Formula & Space group & Theory & G_VRH [GPa] & Isotropic Young's modulus in the Voigt–Reuss–Hill (VRH) scheme [GPa] & Poisson's ratio from the Hill-averaged bulk and shear moduli & Speed of sound (longitudinal, polycrystalline) [km s⁻¹] & Polycrystalline transverse sound velocity [km s⁻¹] & Debye temperature derived from elastic moduli [K] \\
\hline
PtNiB2 & Pmn2_1, No. 31 & PET-OMat-S (machine-learned potential) & 57.02 & 156.4 & 0.372 & 4.885 & 2.206 & 346.6 \\